formula	system	theory	remark	result
H-precovered Si(001)-(2×1), reaction site excepted, with one C atom in the subsurface directly under the site	reaction Cl* + H* → HCl(g) (recombinative desorption) at the two atoms of one dimer (Si-Cl and Si-H), 2.36 nm² cell	HSE06-D3(BJ)//r²SCAN+rVV10	not checked against measurements	reaction energy with products at infinite separation 3.16 eV; reaction energy with products still adsorbed 2.83 eV; E_des of the gaseous product 0.33 eV
otherwise clean Si0.5Ge0.5(001)-2×1 with its in-plane lattice constant fixed to that of Si (strain −2.0%)	reaction BCl2* → BCl* + Cl* (decomposition of an adsorbed fragment; the group's Cl moves to a surface Si atom that is two bonds from its site, and its B atom bonds to a surface Ge atom that is two bonds from its site) at the two atoms of one dimer (Si-BCl2 and Si-Cl), 2.36 nm² cell	HSE06-D3(BJ)//r²SCAN+rVV10	not checked against measurements; a state with two lone dangling bonds may have a lower, spin-polarized form; one random arrangement of the alloy	E_rxn 0.18 eV
a-SiO2 with a surface OH coverage of 4.1 per nm²	reaction [C2H3O2]* + Mo(CO)6 → [C2H3O2]Mo(CO)5* + CO at a full inhibitor layer of acetic acid (bound by AcOH + OH* → C2H3O2* + H2O; 3.4 per nm²), 1.45 nm² cell	r²SCAN+rVV10	not checked against measurements; one patch of a glass that a learned potential made; the slab has a lower form	reaction energy before product desorption, relative to the separated reactants 0.21 eV; ΔE_rxn (separated reactants → separated products) 0.41 eV
H2* dissociation to 2 H* on W(110)	-	rev-vdW-DF2	not checked against measurements	ΔE_r (each adsorbed species calculated separately) -1.03 eV
cleavage of a bond to I in SiI2N(C(CH3)(NCH3))(CH3)* forming SiIN(C(CH3)(NCH3))(CH3)* and I* on CsCl-type RuSi(110) terminated by a mixed Ru/Si layer	-	optB88-vdW//rev-vdW-DF2	not checked against measurements	ΔE_r (each adsorbed species calculated separately) -0.32 eV
SiCl3(a) → SiCl2(a) + Cl(a) on the Cu(111) facet	-	optB88-vdW//rev-vdW-DF2	not checked against measurements	ΔE_r (each adsorbed species calculated separately) 0.01 eV
CH3NC(CH3)NCH2(a) → CH3NC(CH3)NCH(a) + H(a) on the Ir(111) facet	-	optB88-vdW//rev-vdW-DF2	not checked against measurements	ΔE_r (each adsorbed species calculated separately) 0.19 eV
CH3C(CH)CHC(CH3)CH2O(a) → CH3C(C)CHC(CH3)CH2O(a) + H(a) on the Ru(10-11) facet	-	RPBE//rev-vdW-DF2	not checked against measurements	ΔE_r (each adsorbed species calculated separately) -0.45 eV
the reaction Al(CH3)2* → Al(CH3)* + CH3* on Al/Ni-terminated NiAl(110) precovered with 6.4 CH per nm²	0.94 nm² cell	rev-vdW-DF2	this method puts whole depositions too far uphill; the layer rearranges into a lower form than its reference; the layer has a lower arrangement that the search missed	ΔE_r (each adsorbed species calculated separately) 0.24 eV
a-HfO2 with a surface OH coverage of 6.7 per nm²	reaction [C4H9S]* + HfCp2Me2 → Me* + [C4H9S]Hf(C5H5)2Me (HfCp2Me2 = bis(cyclopentadienyl)dimethylhafnium) at a full inhibitor layer of butanethiol (bound by BuSH + OH* → C4H9S* + H2O; 3.3 per nm²), 1.19 nm² cell	ωB97M-V//r²SCAN+rVV10	not checked against measurements; one patch of a glass that a learned potential made; the separated products may be too high	ΔE_rxn (separated reactants → separated products) 0.36 eV
the reaction Al(N(CH3)2)Cl* → AlCl* + N(CH3)2* on Al-terminated γ-TiAl(110)	-	r²SCAN+rVV10//rev-vdW-DF2	this method puts whole depositions too far uphill; the slab's lower magnetic state isn't used	ΔE_r (each adsorbed species calculated separately) 0.47 eV
GaN(11-20) clean surface	reaction Mg(C5H5)2(g) → MgC5H5* + C5H5* (dissociative adsorption; MgC5H5 goes to the Ga atom and C5H5 to the N atom) at two bonded surface atoms (bare Ga and bare N), 1.14 nm² cell	HSE06-D3(BJ)//r²SCAN+rVV10	not checked against measurements; one fragment hasn't reached its own site	energy change on going from the separated reactants to the product -1.67 eV